r2SCAN+rVV10 gives ordered CsNa0.5Li0.5ZnO2 [Cm] (remark: doubtful) a hole eff. mass (directional harmonic avg.) of 1.542 mₑ.